[DFT-PBEsol] B19 MoPt: intrinsic resistivity at 300 K = 20.2 μΩ-cm